Q: What does MACE-MPA-0 (machine-learned potential) give for WMg₂CaO₆ (P2₁/c)?
A: The bulk modulus is 120 GPa.